SnHfTi2O8 (space group P3m1) by MACE-MPA-0+D3(BJ) (machine-learned potential) (remark: doubtful: the cell and its end members may not have kept one structure) → formation energy referenced to the P3m1 phases of SnHf3O8 and SnTi3O8 -9.798 meV per atom
HCaOCl (space group P6_3mc) by r2SCAN → lattice parameter a 3.872 angstrom, c lattice constant 9.803 angstrom; vs experiment: a = 3.864, c = 9.904 Å (X-ray powder diffraction)
WTiO4 (space group I-4m2), (100) surface, 3.9 Å film by PBEsol → vacuum work function 4.07 eV
(100)-oriented Ga3PAs2 surface (space group Imm2), 4.0 Å slab by r2SCAN+D3(BJ)-ATM → CBM depth below vacuum 3.61 eV
CoNiSi4 (space group P4/mmm), Pt substituting for Ni, 1 in 4 by MACE-MPA-0 (machine-learned potential) → ΔE_sub 0.22 eV
(11-20)-oriented MgCdTe2 surface (space group P3m1), 9.3 Å slab by PBE → surface energy γ 0.22 J m⁻²
MnFeNi (space group P3m1) by PBEsol → average volume per atom 10.2 Å^3/atom
(11-20)-oriented BeGeAs2 surface (space group R3m), 7.6 Å slab by r2SCAN → CBM depth below vacuum 4.79 eV